TlInS<sub>2</sub> (thallium indium disulfide) (I4/mcm, #140) by DFT-PBEsol -> density 6.427 g/cm3, mean nearest-neighbor separation 2.698 Å, a-axis lattice constant 7.732 Å, c lattice constant 6.627 Å, closest interatomic contact involving indium 2.493 Å